Calculated properties

DFT (r2SCAN) predicts that La₃Rh₄Si₄ (Immm, No. 71) has a bare intraband plasma frequency ħω_p of 2.97 eV, a lowest bare plasma energy over all polarisations of 2.01 eV, a ħω of the lowest plasmon of 14.32 eV, a quasi-static Q_LSPR (−ε1/ε2) at 633 nm of 0.05, a solar absorptance of an opaque sample of 45 % and a visible light transmittance of a 10 nm film of 35 %.

DFT (r2SCAN) gives BaMgRhGa₂ (P4/mmm, No. 123) a bare intraband plasma frequency ħω_p of 2.88 eV, a lowest bare plasma energy over all polarisations of 2.66 eV, a ħω of the lowest plasmon of 11.99 eV, a solar absorptance of an opaque sample of 55 %, a visible light transmittance of a 10 nm film of 27 % and a width of the energy range where the principal components of Re ε differ in sign of 0.00 eV.

DFT (r2SCAN) predicts that Sr₂CuRhO₆ (I4/m, No. 87) has a bare intraband plasma frequency ħω_p of 2.00 eV, a lowest bare plasma energy over all polarisations of 1.70 eV, a ħω of the lowest plasmon of 4.89 eV, a width of the transparency window above the plasmon of 0.00 eV, a quasi-static Q_LSPR (−ε1/ε2) at 633 nm of 0.09 and a solar absorptance of an opaque sample of 62 %.

DFT (r2SCAN) gives PdPtCuZn (F-43m) a bare intraband plasma frequency ħω_p of 5.95 eV, a quasi-static Q_LSPR (−ε1/ε2) at 633 nm of 0.39, a solar absorptance of an opaque sample of 37 %, a visible light transmittance of a 10 nm film of 26 % and an average interband ε₂ between 800 and 2500 nm of 27.

DFT (r2SCAN) predicts that CsTl2(CO3)2 (P-1) has a bare intraband plasma frequency ħω_p of 1.87 eV, a lowest bare plasma energy over all polarisations of 0.08 eV, a ħω of the lowest plasmon of 1.01 eV, a threshold photon energy ħω_ib for interband absorption of 1.04 eV, a width of the transparency window above the plasmon of 0.04 eV and a solar absorptance of an opaque sample of 85 %.

DFT (r2SCAN) predicts that Co₂FeSi (P4/mmm, No. 123) has a bare intraband plasma frequency ħω_p of 5.72 eV, a ħω of the lowest plasmon of 19.35 eV, a solar absorptance of an opaque sample of 44 %, a visible light transmittance of a 10 nm film of 19 %, a width of the energy range where the principal components of Re ε differ in sign of 0.00 eV and an average interband ε₂ between 800 and 2500 nm of 17.

DFT (r2SCAN) gives Pd₂Ag₂Al (I4/mmm, No. 139) a bare intraband plasma frequency ħω_p of 6.76 eV, a lowest bare plasma energy over all polarisations of 6.34 eV, a quasi-static Q_LSPR (−ε1/ε2) at 633 nm of 0.91, a solar absorptance of an opaque sample of 26 %, a visible light transmittance of a 10 nm film of 40 % and a width of the energy range where the principal components of Re ε differ in sign of 0.00 eV.

DFT (r2SCAN) gives Ti₂NbP (Cmcm, No. 63) a bare intraband plasma frequency ħω_p of 2.81 eV, a lowest bare plasma energy over all polarisations of 2.52 eV, a ħω of the lowest plasmon of 19.96 eV, a solar absorptance of an opaque sample of 42 %, a visible light transmittance of a 10 nm film of 21 % and a width of the energy range where the principal components of Re ε differ in sign of 0.00 eV.

DFT (r2SCAN) gives CaRhIrSi₂ (I4̄m2, No. 119) a bare intraband plasma frequency ħω_p of 4.57 eV, a lowest bare plasma energy over all polarisations of 4.16 eV, a ħω of the lowest plasmon of 15.43 eV, a solar absorptance of an opaque sample of 47 %, a visible light transmittance of a 10 nm film of 30 % and a width of the energy range where the principal components of Re ε differ in sign of 0.00 eV.

DFT (r2SCAN) gives ZrZnGe₂ (P4/nmm, No. 129) a bare intraband plasma frequency ħω_p of 2.80 eV, a lowest bare plasma energy over all polarisations of 1.63 eV, a ħω of the lowest plasmon of 17.31 eV, a solar absorptance of an opaque sample of 43 %, a visible light transmittance of a 10 nm film of 19 % and a width of the energy range where the principal components of Re ε differ in sign of 0.00 eV.

DFT (r2SCAN) predicts that AmZn₅ (P6/mmm, No. 191) has a bare intraband plasma frequency ħω_p of 4.25 eV, a lowest bare plasma energy over all polarisations of 4.10 eV, a ħω of the lowest plasmon of 12.43 eV, a quasi-static Q_LSPR (−ε1/ε2) at 633 nm of 0.13, a solar absorptance of an opaque sample of 36 % and a visible light transmittance of a 10 nm film of 21 %.

DFT (r2SCAN) gives Ca₄PtGa₃ (Pmm2, No. 25) a bare intraband plasma frequency ħω_p of 3.46 eV, a lowest bare plasma energy over all polarisations of 1.85 eV, a ħω of the lowest plasmon of 11.14 eV, a quasi-static Q_LSPR (−ε1/ε2) at 633 nm of 0.39, a solar absorptance of an opaque sample of 41 % and a visible light transmittance of a 10 nm film of 40 %.

DFT (r2SCAN) gives SrNbIr₂Al (I4̄m2, No. 119) a bare intraband plasma frequency ħω_p of 3.17 eV, a lowest bare plasma energy over all polarisations of 3.08 eV, a ħω of the lowest plasmon of 14.73 eV, a solar absorptance of an opaque sample of 49 %, a visible light transmittance of a 10 nm film of 24 % and a width of the energy range where the principal components of Re ε differ in sign of 0.00 eV.

DFT (r2SCAN) gives Y3RhPt2In2Ge (Amm2) a bare intraband plasma frequency ħω_p of 3.61 eV, a lowest bare plasma energy over all polarisations of 2.72 eV, a ħω of the lowest plasmon of 13.82 eV, a solar absorptance of an opaque sample of 48 %, a visible light transmittance of a 10 nm film of 26 % and a width of the energy range where the principal components of Re ε differ in sign of 0.00 eV.

DFT (r2SCAN) predicts that La2Y2Si2O (I4/mmm) has a bare intraband plasma frequency ħω_p of 2.44 eV, a lowest bare plasma energy over all polarisations of 1.86 eV, a ħω of the lowest plasmon of 9.45 eV, a solar absorptance of an opaque sample of 55 %, a visible light transmittance of a 10 nm film of 35 % and a width of the energy range where the principal components of Re ε differ in sign of 0.00 eV.

DFT (r2SCAN) gives Sr₂Ag₃AuAl₄ (P4̄m2, No. 115) a bare intraband plasma frequency ħω_p of 5.29 eV, a lowest bare plasma energy over all polarisations of 4.18 eV, a ħω of the lowest plasmon of 9.62 eV, a quasi-static Q_LSPR (−ε1/ε2) at 633 nm of 0.98, a solar absorptance of an opaque sample of 28 % and a visible light transmittance of a 10 nm film of 33 %.